DFT results

We ran harmonic transition-state theory on rev-vdW-DF2 on HCO* dissociation to CH* + O* on the (110) face of the γ phase of TiAl, Al-terminated (remark: this method missed its lab check on barriers) and found that its log10 of the forward rate constant in s⁻¹ (200 °C) is 10.8, its log10 of the forward rate constant in s⁻¹ (300 °C) is 11.2, its log10 of the forward rate constant in s⁻¹ (400 °C) is 11.5 and its log10 of the backward rate constant in s⁻¹ (300 °C, per site at unit coverages) is -8.2.
We ran optB88-vdW//rev-vdW-DF2 on the elementary step MoOF* + * → MoF* + O* on Mo(321) (remark: this method puts whole depositions too far uphill) and found that its reaction energy (each species adsorbed separately) is -0.09 eV.
We ran DFT-r2SCAN on germanium at the cerium position in ceria (ceric oxide) (remark: this charge state isn't settled) and found that its Bader charge of the Ge atom (defect charge -2) is 1.47 e.
We ran r²SCAN-D4//ωB97X-D3(BJ) on the reactant complex of the gas-phase oxidative addition Ru(CH3)Cp(CO) + NH3 → RuH(CH3)(NH2)Cp(CO) (singlet state) (remark: not checked against measurements) and found that its enthalpy at 298 K relative to the separated reactants is -113.1 kJ/mol.